formula & symmetry & theory & remark & result & experimental value \\
\hline
open-framework silicon (Si24) & - & spline MEAM (force field) & - & shear modulus (Hill average) 47.65 GPa; Young's modulus (Hill average) 125.2 GPa; energy relative to the diamond structure 181.8 meV/atom; Poisson's ratio (Hill average) 0.313; Vickers hardness (empirical estimate) 7.195 GPa; longitudinal speed of sound in a polycrystal 8.888 km/s & Si (Fd-3m): shear modulus 66.6 GPa (isotropic aggregate from single-crystal elastic data), Young's modulus 170 GPa (single crystal, bulk value); Si (amorphous): Poisson's ratio 0.22 (298 K); Si (diamond structure, Fd-3m): longitudinal speed of sound 8433 m/s; Si (diamond, Fd-3m): Knoop hardness 1150 kgf/mm² (300 K) \\
ordered GeS0.5Se0.5 & R-3m & SevenNet-l3i5 (machine-learned potential) & - & shear modulus (Hill average) 31.63 GPa; Young's modulus (Hill average) 79.53 GPa; elastic constant C11 96.58 GPa; elastic constant C12 30.35 GPa; elastic constant C13 40.21 GPa; elastic constant C33 77.49 GPa & - \\
Na5Sr2As3 & I4/mmm & MACE-MPA-0 (machine-learned potential) & - & shear modulus (Hill average) 14.38 GPa; Young's modulus (Hill average) 36.39 GPa; elastic constant C11 45.29 GPa; elastic constant C12 19.02 GPa; elastic constant C13 16.60 GPa; elastic constant C33 38.97 GPa & - \\
NaMg4LaP4 & P2/m & PET-OMat-S+D3(BJ) (machine-learned potential) & - & shear modulus (Hill average) 38.39 GPa; Young's modulus (Hill average) 94.34 GPa & - \\
MgCoO2 & P3m1 & PET-OMat-S (machine-learned potential) & not the ground state & shear modulus (Hill average) 35.44 GPa; Young's modulus (Hill average) 96.73 GPa; elastic constant C11 176.9 GPa; elastic constant C12 106.8 GPa; elastic constant C13 92.38 GPa; elastic constant C33 144.6 GPa & - \\
trigonal tellurium & P3_221 & PBEsol & - & shear modulus (Hill average) 23.41 GPa; Young's modulus (Hill average) 57.79 GPa; elastic constant C11 53.27 GPa; elastic constant C12 12.91 GPa; elastic constant C13 33.44 GPa; elastic constant C33 88.08 GPa & shear modulus 16.7 GPa (A8), Young's modulus 39 GPa, C11 34.4 GPa (trigonal, single crystal, 298 K), C12 9 GPa (single crystal, 293 K, ultrasonic), C13 25.7 GPa (trigonal, single crystal, 298 K), C33 71.7 GPa (trigonal, single crystal, 298 K) \\
ordered CdSe0.5Te0.5 & P3m1 & LDA & - & shear modulus (Hill average) 14.89 GPa; Young's modulus (Hill average) 40.59 GPa; elastic constant C11 70.15 GPa; elastic constant C12 41.29 GPa; elastic constant C13 34.87 GPa; elastic constant C33 82.28 GPa & - \\
SrNiPt & Imma & SevenNet-0 (machine-learned potential) & - & shear modulus (Hill average) 31.61 GPa; Young's modulus (Hill average) 85.61 GPa & - \\
Mg4Zn3O7 & R-3m & SevenNet-l3i5 (machine-learned potential) & - & shear modulus (Hill average) 78.41 GPa; Young's modulus (Hill average) 201.3 GPa; elastic constant C11 273.0 GPa; elastic constant C12 99.07 GPa; elastic constant C13 90.90 GPa; elastic constant C33 286.7 GPa & - \\
Zn6S2Se3Te & P3m1 & Stillinger-Weber (force field) & - & shear modulus (Hill average) 34.74 GPa; Young's modulus (Hill average) 91.81 GPa; elastic constant C11 144.8 GPa; elastic constant C12 70.30 GPa; elastic constant C13 55.17 GPa; elastic constant C33 125.8 GPa & - \\
Pd2Ni6Ge7Si & Pm & SevenNet-0 (machine-learned potential) & - & shear modulus (Hill average) 27.87 GPa; Young's modulus (Hill average) 78.25 GPa; Poisson's ratio (Hill average) 0.404; longitudinal speed of sound in a polycrystal 4.633 km/s; transverse speed of sound in a polycrystal 1.859 km/s; elastic Debye temperature 259.0 K & - \\
layered hexagonal scandium nitride & - & PBE & - & shear modulus (Hill average) 69.79 GPa; Young's modulus (Hill average) 182.9 GPa; Poisson's ratio (Hill average) 0.310 & - \\